Calculated properties

crystal	symmetry	system	theory	result
tetragonal CuGaGe2P4	I-4, tetragonal	temperature: 300	r²SCAN	4-phonon to total scattering rate ratio for heat-carrying modes (phonon BTE, r2SCAN, 300 K) 10 %; Λ_50 at room temperature (phonon BTE, r2SCAN) 397.6 nm; lattice thermal conductivity enhancement on isotopic purification at room temperature (r2SCAN) 8.3 %
orthorhombic Li2B2Se5	Cmme, orthorhombic	temperature: 300	r²SCAN	4-phonon to total scattering rate ratio for heat-carrying modes (phonon BTE, r2SCAN, 300 K) 17 %; Λ_50 at room temperature (phonon BTE, r2SCAN) 7.7 nm
hexagonal NaTaW2S6	P-62m, hexagonal	temperature: 300	r²SCAN	4-phonon to total scattering rate ratio for heat-carrying modes (phonon BTE, r2SCAN, 300 K) 14 %; Λ_50 at room temperature (phonon BTE, r2SCAN) 76.0 nm
LiNbO3-type MgTiO3	R3c	temperature: 300	r²SCAN	4-phonon to total scattering rate ratio for heat-carrying modes (phonon BTE, r2SCAN, 300 K) 4 %; Λ_50 at room temperature (phonon BTE, r2SCAN) 30.9 nm
TiSnO4	Cmm2	temperature: 300	r²SCAN	4-phonon to total scattering rate ratio for heat-carrying modes (phonon BTE, r2SCAN, 300 K) 12 %; Λ_50 at room temperature (phonon BTE, r2SCAN) 29.9 nm
orthorhombic lead magnesium tungstate	Pmn21, orthorhombic	temperature: 300	r²SCAN	4-phonon to total scattering rate ratio for heat-carrying modes (phonon BTE, r2SCAN, 300 K) 15 %; Λ_50 at room temperature (phonon BTE, r2SCAN) 8.2 nm
hexagonal RbBaSb	P63/mmc, hexagonal	temperature: 300	r2SCAN+rVV10	4-phonon to total scattering rate ratio for heat-carrying modes (phonon BTE, r2SCAN, 300 K) 15 %; Λ_50 at room temperature (phonon BTE, r2SCAN) 11.1 nm
cubic BeSc2S4	Fd-3m, cubic	temperature: 300, grain: 50	r²SCAN	4-phonon to total scattering rate ratio for heat-carrying modes (phonon BTE, r2SCAN, 300 K) 5 %; Λ_50 at room temperature (phonon BTE, r2SCAN) 50.0 nm; κ_L/κ_L,bulk for a grain size of 50 nm (r2SCAN, 300 K) 48 %